{"formula": "BeSiN2", "sg": "P41212", "xc": "r2SCAN, without spin-orbit coupling, over all directions", "electron effective mass [m_e]": 0.50}
{"formula": "orthorhombic GaBeAgTe3", "sg": "P212121, no. 19", "xc": "DFT-HSE06", "calculated least direct gap [eV]": 2.11, "calculated band gap with spin-orbit coupling [eV]": 1.72}
{"formula": "PdAg2Se", "sg": "Cmcm", "xc": "DFT-HSE06", "calculated band gap [eV]": 0.00}
{"formula": "VMnP", "sg": "Pnma", "xc": "r2SCAN+rVV10", "density [g/cm³]": 6.39, "energy above competing phases [meV/atom]": -44, "cohesive energy [eV/atom]": 4.76, "states at Fermi level [per eV per atom]": 0.59}
{"formula": "tetragonal Zr2GaSiTe2", "sg": "P-4m2, no. 115", "xc": "DFT-r2SCAN", "density [g/cm³]": 6.30, "energy above competing phases [meV/atom]": 60, "cohesive energy [eV/atom]": 4.73, "states at Fermi level [per eV per atom]": 0.24}
{"formula": "trigonal Dy3CdO2B2H8Br3F2", "sg": "P3, no. 143", "xc": "DFT-HSE06", "remark": "4f levels left out", "calculated least direct gap [eV]": 3.43}
{"formula": "tetragonal SnRa4As4", "sg": "P42/nmc, no. 137", "xc": "r2SCAN+rVV10", "shear modulus [GPa]": 17, "Young's modulus [GPa]": 44}
{"formula": "orthorhombic Ru4CdPb3O14", "sg": "Pmna, no. 53", "xc": "DFT-r2SCAN", "remark": "the magnetic order is undecided", "magnetic moment [μB/atom]": 0.02}